When Mn replacing Ta (Mn_Ta) in cubic double perovskite Sr2AlTaO6 (site fraction 1/4) is calculated with MS1 (remark: doubtful: the moment doesn't fit the electron count, so bands are partly filled on this k-mesh), the net μ_spin per cell is 3.549 μ_B and the highest spin moment of any atom is 2.660 μ_B.
We ran HSE06 hybrid DFT on KPrTe4 (P4/nbm) (remark: doubtful) and found that its calculated bandgap is 0.85 eV.
We ran r2SCAN meta-GGA on Ir replacing Rh (Ir_Rh) in V7Rh (Im-3m) (site fraction 1/4) and found that its substitution energy is -0.82 eV.
We ran HSE06 hybrid DFT on neutral interstitial H (H_i) in RbCrCl3 (C2/c) (simulation box of 40 atoms) (remark: not the ground state) and found that its calculated widest gap in the density of states around EF is 2.878 eV, its calculated energy gap between occupied and unoccupied states is 2.878 eV, its net μ_spin per cell is 31 μ_B and its highest spin moment of any atom is 3.716 μ_B.
We ran PET-OMat-S (machine-learned potential) on CaPb4S5 (Immm) (remark: without LO-TO splitting) and found that its ω_max(Γ) is 238 cm^-1.
When the (110) surface of CsK4H5 (C2/m) (d_slab = 11.5 Å) is calculated with HSEsol, the VBM depth below vacuum is 3.90 eV.
When the (110) surface of Rb2NaCrF6 (Fm-3m) (11.9 Å film) is calculated with HSE06 hybrid DFT, the calculated bandgap is 5.11 eV.
We ran SOGGA on the (010) surface of Sr3InAlSi2 (Imm2) (d_slab = 11.9 Å) and found that its calculated bandgap is 0.00 eV.
When the (11-20) surface of Sc4GaC2Sb (P-6m2) (d_slab = 6.6 Å) is calculated with r2SCAN meta-GGA (remark: doubtful), the work function φ is 2.88 eV.
When TiSi3O8 (P3m1) is calculated with vdW-DF-C09 (remark: doubtful: it includes the strain energy of another functional's geometry), the SiO2–TiO2 mixing energy (P63/mmc endmembers as reference) is 9.193 meV atom⁻¹.
When the (001) surface of TiFeP (Pnma) (d_slab = 6.7 Å) is calculated with GGA-PBEsol, the electronic density of states near the Fermi level (within about 0.2 eV) is 0.953 states/eV per atom, the spin polarization ratio near the Fermi energy is -21.63 % and the highest spin moment of any atom is 1.554 μ_B.
When the (110) surface of InAlAsSb (Pmn21) (d_slab = 11.2 Å) is calculated with r2SCAN meta-GGA, the VBM depth below vacuum is 5.16 eV.